Simulation summary

Formula; System; Theory; Remark; IAO atomic charge of carbon in the electronic ground state [e]
SiO₂ (nitrided) on SiC (4H polytype, polar planes); "C atom (bonded to 1 C at 1.65 Å and 3 Si at 1.92 to 1.93 Å; bonded to the added C; 6.3 Å into the 4H-SiC from the interface at the Si face (0001) of 4H-SiC) at C on Si's site (charge 0; 5.8 Å into the 4H-SiC from the interface at the Si face (0001) of 4H-SiC) in a stack"; DFT-HSE06; one small model of the interface; -0.76